DFT results

PBE run on FeNi6Pt (space group Pmm2, no. 25), -1.5% biaxial strain in the (001) plane, other dimensions held finished: net moment = 0.86 μB per atom